Crystal; Symmetry; System; Functional; Remark; Result
monoclinic Ni2CuAl; P2/m; -; LAK; -; density of states N(E) averaged over approximately EF ± 0.2 eV 0.687 states/eV per atom
rhombohedral Cs3In3P2; R-3m; -; DFT (r2SCAN); -; density of states N(E) averaged over approximately EF ± 0.2 eV 1.129 states/eV per atom
BeHgCuTe3; Imm2; -; hybrid DFT (HSE06); -; density of states N(E) averaged over approximately EF ± 0.2 eV 0.260 states/eV per atom
trigonal Ge3S2Te4; P3m1; -; vdW-DF-cx; -; density of states N(E) averaged over approximately EF ± 0.2 eV 0.649 states/eV per atom
hexagonal ordered Zr1.5Ti1.5Ga; P-6m2; -; hybrid DFT (HSE06); doubtful: the average over energy may be far from the value at the Fermi level itself, and can even change the other way; density of states N(E) averaged over approximately EF ± 0.2 eV 0.331 states/eV per atom
Cs2PtF5; P4/mmm; -; DFT (PBEsol); -; density of states N(E) averaged over approximately EF ± 0.2 eV 0.061 states/eV per atom
tetragonal Pt3PdNi4; P4mm; -; HLE17; -; "density of states N(E) averaged over approximately EF ± 0.2 eV 0.945 states/eV per atom; spin polarization around the Fermi energy -69.57 %; largest single-site spin moment (m_max) 0.828 μB"
Ga5N3P2; R3m; -; DFT (PBEsol); -; density of states N(E) averaged over approximately EF ± 0.2 eV 0.051 states/eV per atom
hexagonal Hf6CuGa2; P-62m; under an applied pressure of 8 GPa; DFT (r2SCAN); -; density of states N(E) averaged over approximately EF ± 0.2 eV 0.773 states/eV per atom
trigonal SnZrMoS6; P3m1; -; rVV10; -; density of states N(E) averaged over approximately EF ± 0.2 eV 0.260 states/eV per atom
rhombohedral Ag2Cu4Al; R3m; -; hybrid DFT (HSE06); -; density of states N(E) averaged over approximately EF ± 0.2 eV 0.216 states/eV per atom
trigonal Pt2PdSe6; P-31m; -; r2SCAN+D3(BJ)-ATM; -; density of states N(E) averaged over approximately EF ± 0.2 eV 0.237 states/eV per atom
FePt2Co; Pmmm; -; DFT (r2SCAN); -; "density of states N(E) averaged over approximately EF ± 0.2 eV 0.621 states/eV per atom; average Fermi velocity 4.494 10⁵ m/s; spin polarization around the Fermi energy -55.50 %; GH 71.89 GPa; Hill Young's modulus EH 194.7 GPa; largest single-site spin moment (m_max) 3.349 μB"
cubic Pt7Pb; Fm-3m; biaxial ε∥ = -1%, (110) plane; DFT (PBEsol); doubtful: the average over energy may be far from the value at the Fermi level itself, and can even change the other way; density of states N(E) averaged over approximately EF ± 0.2 eV 1.122 states/eV per atom
trigonal NbTiMoS6; P3m1; -; MS-PBEl; doubtful: the average over energy may be far from the value at the Fermi level itself, and can even change the other way; density of states N(E) averaged over approximately EF ± 0.2 eV 0.407 states/eV per atom
rhombohedral Ti2Cr2C3; R-3m; -; DFT (r2SCAN); doubtful: a missing or small moment may come from starting with too little spin, or none; density of states N(E) averaged over approximately EF ± 0.2 eV 0.750 states/eV per atom
trigonal BaPdBiO6; P312; -; DFT (r2SCAN); -; density of states N(E) averaged over approximately EF ± 0.2 eV 0.980 states/eV per atom
tetragonal Fe2NiZnP; P4/mmm; -; hybrid DFT (HSE06); not the ground state; "density of states N(E) averaged over approximately EF ± 0.2 eV 0.272 states/eV per atom; spin polarization around the Fermi energy -33.47 %; largest single-site spin moment (m_max) 2.856 μB"
tetragonal Li3MgIn4; P-4m2; -; DFT (LDA); -; density of states N(E) averaged over approximately EF ± 0.2 eV 0.383 states/eV per atom
chromium gallium carbide MAX phase; -; uniaxial strain ∥ [0001]: +1%; LAK; -; density of states N(E) averaged over approximately EF ± 0.2 eV 0.609 states/eV per atom
tetragonal Au4CuBi4; I-42m; -; hybrid DFT (HSE06); -; density of states N(E) averaged over approximately EF ± 0.2 eV 0.405 states/eV per atom
hexagonal FeMg6Ge2; P-62m; -4.5% biaxial strain parallel to (11-20), zero out-of-plane strain; DFT (PBEsol); -; "density of states N(E) averaged over approximately EF ± 0.2 eV 0.320 states/eV per atom; spin polarization around the Fermi energy -3.35 %; largest single-site spin moment (m_max) 1.695 μB; strain energy 36.71 meV atom⁻¹; direction-averaged in-plane stress σip (positive for tension) -8.032 GPa"
La2Ru2GaSi; P4mm; -; revTPSS; -; density of states N(E) averaged over approximately EF ± 0.2 eV 0.825 states/eV per atom
cubic NbRuCoIr; F-43m; -; GW (G₀W₀@PBE); -; "density of states N(E) averaged over approximately EF ± 0.2 eV 1.577 states/eV per atom; spin polarization around the Fermi energy -42.82 %"